rev-vdW-DF2//r2SCAN+rVV10 gives restructured clean m-HfO<sub>2</sub>(001) after substituting 2 F for each of 0.9 O atoms per nm² (surface unit cell of 1.05 nm²) (remark: a rebuilt layer, which a real surface needn't reach) a shift of the vacuum level from the unmodified surface (against the potential deep in the slab) of -0.07 eV.